Calculated properties

formula  space group  theory  computed direct band gap [eV]
CaZr2O5  #63  DFT-HSE06  5.98